First-principles data

compound  method  crystallographic density D_x [g cm⁻³]  lattice constant a [Å]
CsCl-type LiAu  DFT (PBEsol)  11.83  3.059